As₃Se₃O₂ (I4/mmm) / optB88-vdW / electronic DOS in a window of about ±0.4 eV centered on the Fermi energy 0.102 states/eV per atom